Calculated properties

| formula | space group | functional | remark | magnetic moment per atom [μB per atom] |
|---|---|---|---|---|
| In5C3 | P-3 | r2SCAN | - | 0.00 |
| SmCoGe | P4/nmm | r2SCAN | 4f moments left out | 0.00 |
| Li26MgBi9 | P63/mcm | r2SCAN+rVV10 | the magnetic order is undecided | 0.01 |
| SnSe7 | I4/mmm | r2SCAN+rVV10 | - | 0.00 |